Ti4Ag2Al9Fe [Cm], close pair by r2SCAN (remark: doubtful) -> pair association energy (negative favors association) 0.541 eV
Ir8In [I4/mmm], (110) surface, 11.6 Å film by r2SCAN -> electronic density of states near the Fermi level (within about 0.2 eV) 1.150 states/eV per atom
Zr5In3 [Fmmm] by PET-OMAD-S (machine-learned potential) (remark: doubtful: it relaxed to a cell whose proportions differ from the given one's by over 8%; without LO-TO splitting) -> highest Γ-point phonon frequency 190 cm^-1
Ba4CaSn3O12 [Im-3m], neutral Ca-on-Sn antisite, 40-atom cell, from the pure elements by OFR2 (remark: doubtful: it includes the strain energy of another functional's geometry) -> E_form 2.35 eV
Y3CoAl3Si2 [P31m, no. 157], neutral Co on the Si site, 27 atoms/cell by r2SCAN -> average displacement of first-nearest-neighbor atoms away from the defect site -0.074 Å, maximum displacement of a host atom from its unrelaxed position 0.089 Å
MgZr2Al [P4/mmm, no. 123], neutral Zr monovacancy, 36 atoms/cell by PBEsol -> electronic density of states near the Fermi level (within about 0.4 eV) 0.813 states/eV per atom
Sr5Mg [R32, no. 155] by r2SCAN -> electronic density of states near the Fermi level (within about 0.2 eV) 1.115 states/eV per atom
CsGeBiBr6 [P312], (11-20) surface, 10.9 Å film by HSE06 -> electron affinity χ 3.32 eV